Simulation summary

GaN(0001), with OH on three in four of the top Ga atoms and H2O on the rest, after replacing 1.0 OH per nm² by Cl, 1.05 nm² cell by r2SCAN+rVV10 (remark: the polar slab has an unscreened field; the starting surface has a lower form) → mean Bader charge before modification of surface Ga bonded to 1 Cl of the added atoms 1.74 e, mean atoms-in-molecules (AIM) Bader charge after the modification for surface Ga having 1 added Cl in its coordination shell 1.66 e, pre-modification average Ga–N back-bond distance (bonds that remain unbroken) at surface Ga sites that bind 1 added Cl 1.950 angstrom, mean interatomic distance along intact Ga–N back bonds in the modified surface, for surface Ga binding 1 added Cl 1.943 angstrom
bare Mo(110), reaction SiH3(NiPr2) → SiH2(NiPr2)* + H* (SiH3(NiPr2) = (diisopropylamino)silane) at a full inhibitor layer of aniline (bound by aniline → C6H6N* + ½ H2; 2.6 per nm²), less one molecule per cell,, 1.54 nm² cell, gas at 10 Pa by transition-state theory on r2SCAN+rVV10 (remark: not checked against measurements; from a constrained structure, not a true saddle; other bonds change too; the true top may be higher; with estimated vibrations) → log10(net TOF / s⁻¹) at 150 °C, without competing reactions 4.3, log10(net TOF / s⁻¹) at 250 °C, without competing reactions 4.3, log10(net TOF / s⁻¹) at 350 °C, without competing reactions 4.3